{"formula": "rhombohedral Rb2U3HfO12", "sg": "#166", "xc": "r2SCAN shifted to the HSE06 gap", "no(589 nm)": 2.00, "index of refraction for c-polarized light (589 nm)": 1.99}
{"formula": "monoclinic GeSi2O6", "sg": "#15", "xc": "hybrid DFT (HSE06)", "calculated lowest direct bandgap [eV]": 6.82, "calculated band gap in the presence of spin-orbit coupling [eV]": 6.63}
{"formula": "tetragonal NaGdRe4O16·4H2O", "sg": "#118", "xc": "DFT (r2SCAN)", "absolute value of the spin moment μS at the Gd site (SOC included) [μB]": 6.87, "total ms (with SOC) [μB per formula unit]": 6.97}
{"formula": "ZnO2", "sg": "Pa-3", "xc": "DFT (r2SCAN)", "energy separation between the two highest valence bands [eV]": 0.00}
{"formula": "trigonal Ca6N3H2I", "sg": "#164", "xc": "r2SCAN shifted to the HSE06 gap", "photon energy at which the direct absorption coefficient reaches 1 μm⁻¹ [eV]": 3.29, "calculated absorption onset energy minus bandgap [eV]": 0.49, "photon energy at which the direct absorption coefficient reaches 10 μm⁻¹ [eV]": 3.61, "α at 589 nm (direct transitions only) [per μm]": 0.00, "maximum theoretical PV efficiency for a 0.5-micrometer-thick absorber (direct absorption only) [%]": 2.0}
{"formula": "monoclinic Li2Pb3PaS6", "sg": "#12", "xc": "r2SCAN shifted to the HSE06 gap", "calculated absorption onset energy minus bandgap [eV]": 0.37, "photon energy at which the direct absorption coefficient reaches 10 μm⁻¹ [eV]": 4.33, "α at 589 nm (direct transitions only) [per μm]": 0.00, "maximum theoretical PV efficiency for a 0.5-micrometer-thick absorber (direct absorption only) [%]": 9.0}
{"formula": "Y6Sb3PSe2", "sg": "C2/m", "xc": "r2SCAN+rVV10", "Fermi-level density of states [per eV per atom]": 0.30}
{"formula": "tetragonal Ba2Au3AlSn4", "sg": "#115", "xc": "DFT (r2SCAN)", "average volume per atom [Å^3/atom]": 26.2}
{"formula": "Rb3NaMg2Br8", "sg": "P-3m1", "xc": "r2SCAN+rVV10 shifted to the HSE06 gap", "no(589 nm)": 1.67, "index of refraction for c-polarized light (589 nm)": 1.69}
{"formula": "cubic Ba2MnPuO6", "sg": "#225", "xc": "hybrid DFT (HSE06)", "max. abs. magnetic moment per Mn atom (within atomic spheres) [μB]": 3.90, "max. abs. magnetic moment per Pu atom (within atomic spheres) [μB]": 2.71, "max. abs. magnetic moment per O atom (within atomic spheres) [μB]": 0.10}
{"formula": "Sr2Mg12Ag5", "sg": "R-3m", "xc": "DFT (r2SCAN)", "ρλ along the worst axis [×10⁻¹⁶ Ω m²]": 20.0}
{"formula": "tetragonal AgBiMo2O8", "sg": "#82", "xc": "DFT (r2SCAN)", "∂Eg/∂p [meV/GPa]": -30.3, "calculated derivative of the band gap with respect to ln V [eV]": 2.71, "calculated logarithmic volume derivative of the minimum direct bandgap [eV]": 2.14, "bulk modulus (K) [GPa]": 89.3}